Calculations on a two-dimensional structure of GeSb2S4 with PBE+SOC (remark: doubtful) yield a VBM depth below vacuum of 5.06 eV.

Calculations on a two-dimensional structure of molybdenum sulfide MoS2 (bilayer, parallel stacking, S above a hollow site) with rev-vdW-DF2 (remark: doubtful) yield a VBM depth below vacuum of 5.55 eV.

Calculations on a two-dimensional structure of BiSbSTe2 (bilayer, parallel stacking, Te over S) with r2SCAN+rVV10 (remark: doubtful) yield a VBM depth below vacuum of 6.21 eV.

With rev-vdW-DF2, we obtain for a sheet of PbSe (two layers, turned 180°, Pb over Pb) (remark: doubtful) a VBM depth below vacuum of 6.19 eV.

With hybrid DFT (HSE06), we obtain for a sheet of GaSe a VBM depth below vacuum of 6.38 eV.

Calculations on a two-dimensional structure of WSeTe (double layer, 180° relative rotation, Te facing a hollow of the other layer) with vdW-DF (remark: doubtful) yield a VBM depth below vacuum of 5.57 eV.

With DFT (LDA), we obtain for a two-dimensional structure of molybdenum selenide MoSe2 (bilayer, 180° twist, Se on top of Mo) a VBM depth below vacuum of 5.31 eV.

Calculations on a two-dimensional structure of indium sulfide InS with hybrid DFT (HSE06) yield a VBM depth below vacuum of 6.95 eV.

Calculations on a two-dimensional structure of tungsten sulfide WS2 (double layer, interlayer rotation 180°, S–S eclipsed across the interface) with DFT (LDA) yield a VBM depth below vacuum of 5.80 eV.

Calculations on a sheet of CdI2 with HSE06@PBE yield a VBM depth below vacuum of 6.85 eV.

With DFT (LDA), we obtain for a two-dimensional structure of Al2SeS (bilayer, parallel stacking, Se over S) a VBM depth below vacuum of 5.79 eV.

With HSEsol, we obtain for a two-dimensional structure of ZrSSe (double layer, interlayer rotation 180°, S–S eclipsed across the interface) (remark: doubtful) a VBM depth below vacuum of 6.32 eV.